Computed values

r²SCAN+rVV10 run on orthorhombic Rb4OICl in Cmcm, No. 63 finished: electrons per atom (filled shells, Cl 3p) = 5.8, band centre from the valence band top (filled shells, Cl 3p) = -4.16 eV
r²SCAN run on rhombohedral TiNb(PO4)3 in R3c, No. 161 finished: electrons per atom (filled shells, O 2p) = 5.0, band centre from the valence band top (filled shells, O 2p) = -2.95 eV
r²SCAN run on Nd(IO3)3 in P21/c finished: electrons per atom (filled shells, Nd 5d) = 1.1, band centre from the valence band top (filled shells, Nd 5d) = -3.03 eV, electrons per atom (filled shells, I 5p) = 2.2, band centre from the valence band top (filled shells, I 5p) = -4.92 eV, electrons per atom (filled shells, O 2p) = 4.9, band centre from the valence band top (filled shells, O 2p) = -2.16 eV
r²SCAN run on monoclinic Nd3Pt7Sb4 in C2/m, No. 12 finished: electrons per atom (filled shells, Nd 5d) = 2.2, band centre from the Fermi level (filled shells, Nd 5d) = -3.05 eV, electrons per atom (filled shells, Pt 5d) = 9.0, band centre from the Fermi level (filled shells, Pt 5d) = -3.44 eV, electrons per atom (filled shells, Sb 5s) = 1.6, band centre from the Fermi level (filled shells, Sb 5s) = -10.19 eV
r²SCAN run on orthorhombic ZnGeO3 in Pnma, No. 62 finished: electrons per atom (filled shells, O 2p) = 5.1, band centre from the valence band top (filled shells, O 2p) = -2.80 eV
r²SCAN run on triclinic Y3PdPt in P-1, No. 2 finished: electrons per atom (filled shells, Y 4d) = 1.9, band centre from the Fermi level (filled shells, Y 4d) = -2.06 eV, electrons per atom (filled shells, Pd 4d) = 9.3, band centre from the Fermi level (filled shells, Pd 4d) = -3.51 eV, electrons per atom (filled shells, Pt 5d) = 9.0, band centre from the Fermi level (filled shells, Pt 5d) = -3.75 eV
r²SCAN+rVV10 run on monoclinic C9H4CoN2O4 in P2_1/c, No. 14 finished: electrons per atom (filled shells, Co 3d) = 7.2, band centre from the valence band top (filled shells, Co 3d) = -1.94 eV, electrons per atom (filled shells, C 2p) = 2.3, band centre from the valence band top (filled shells, C 2p) = -5.70 eV, electrons per atom (filled shells, O 2p) = 4.7, band centre from the valence band top (filled shells, O 2p) = -4.47 eV
r²SCAN+rVV10 run on monoclinic Tl2PbGeCl6 in C2/m, No. 12 finished: electrons per atom (filled shells, Ge 4s) = 1.9, band centre from the valence band top (filled shells, Ge 4s) = -6.40 eV, electrons per atom (filled shells, Ge 4p) = 1.5, electrons per atom (filled shells, Cl 3p) = 5.4, band centre from the valence band top (filled shells, Cl 3p) = -3.27 eV
r²SCAN run on triclinic Mg2B2O5 in P-1, No. 2 finished: electrons per atom (filled shells, B 2p) = 1.1, band centre from the valence band top (filled shells, B 2p) = -4.62 eV, electrons per atom (filled shells, O 2p) = 5.1, band centre from the valence band top (filled shells, O 2p) = -2.80 eV
r²SCAN run on Y2Zn3Al in Imm2 finished: electrons per atom (filled shells, Y 4d) = 2.4, band centre from the Fermi level (filled shells, Y 4d) = -1.74 eV, electrons per atom (filled shells, Zn 3d) = 9.9, band centre from the Fermi level (filled shells, Zn 3d) = -7.40 eV, electrons per atom (filled shells, Al 3p) = 2.9, band centre from the Fermi level (filled shells, Al 3p) = -2.20 eV
r²SCAN run on monoclinic Rb3HgF6 in P2_1/c, No. 14 finished: electrons per atom (filled shells, Rb 4p) = 6.0, band centre from the valence band top (filled shells, Rb 4p) = -8.14 eV, electrons per atom (filled shells, Hg 5d) = 9.5, band centre from the valence band top (filled shells, Hg 5d) = -5.12 eV, electrons per atom (filled shells, F 2p) = 5.7, band centre from the valence band top (filled shells, F 2p) = -2.12 eV
r²SCAN run on lacunar spinel AlMo4S8 in F-43m, No. 216 finished: electrons per atom (filled shells, Al 3p) = 1.6, electrons per atom (filled shells, Mo 4d) = 5.1, band centre from the valence band top (filled shells, Mo 4d) = -2.89 eV, electrons per atom (filled shells, S 3p) = 4.4, band centre from the valence band top (filled shells, S 3p) = -3.73 eV
r²SCAN run on monoclinic AmTiO3Cl in C2/m, No. 12 finished: electrons per atom (filled shells, Am 6d) = 1.2, band centre from the valence band top (filled shells, Am 6d) = -4.47 eV, electrons per atom (filled shells, Am 5f) = 6.2, band centre from the valence band top (filled shells, Am 5f) = -0.70 eV, electrons per atom (filled shells, Ti 3d) = 1.9, band centre from the valence band top (filled shells, Ti 3d) = -4.75 eV
r²SCAN run on Am2Zr2O7 in Fd-3m finished: electrons per atom (filled shells, Am 6d) = 1.1, band centre from the valence band top (filled shells, Am 6d) = -4.75 eV, electrons per atom (filled shells, Am 5f) = 6.3, band centre from the valence band top (filled shells, Am 5f) = -0.92 eV, electrons per atom (filled shells, Zr 4d) = 1.7, band centre from the valence band top (filled shells, Zr 4d) = -5.08 eV
r²SCAN+rVV10 run on C5H4BrNO in Pna21 finished: electrons per atom (filled shells, N 2p) = 3.5, band centre from the valence band top (filled shells, N 2p) = -4.37 eV, electrons per atom (filled shells, Br 4p) = 5.0, band centre from the valence band top (filled shells, Br 4p) = -2.31 eV
r²SCAN run on HfTiAs2 in P-3m1 finished: electrons per atom (filled shells, Hf 5d) = 3.1, electrons per atom (filled shells, Ti 3d) = 2.9, band centre from the Fermi level (filled shells, Ti 3d) = -2.48 eV, electrons per atom (filled shells, As 4s) = 1.5, band centre from the Fermi level (filled shells, As 4s) = -11.91 eV, electrons per atom (filled shells, As 4p) = 3.8